Formula; Case; Theory; Remark; σ_surf along the 4.97 Å cell vector (tension-positive convention) [N/m]; Transverse surface stress (90° to the 4.97 Å cell axis, tensile > 0) [N/m]; Shear surface stress along the 4.97 Å cell edge (absolute value) [N/m]
a free-standing (11-20) film of 10 cation layers cut from wurtzite (P63mc) AlN; with 4 H2O taken up on each face per 27 Å² cell; r²SCAN+rVV10; not checked against measurements; -0.19; 0.37; 0.31